Simulation summary

DFT-PBEsol run on ZrTiO4 (zirconium titanate) (Pmma) finished: first-shell Zr bond distance (max.) = 2.181 angstrom